DFT results

According to PET-MAD-S 1.6+D3(BJ) (machine-learned potential), Cd4Hg3S6Se (R3m) (at 4 GPa) has a volume of 24.3 Å³/atom.